Simulation summary

* Sc2HfZr3Al6 (P1): hybrid DFT (HSE06) (remark: doubtful: it includes the strain energy of another functional's geometry) energy measured from that of the Imm2 ordering with an unlike-pair fraction of 33% -3.797 meV/atom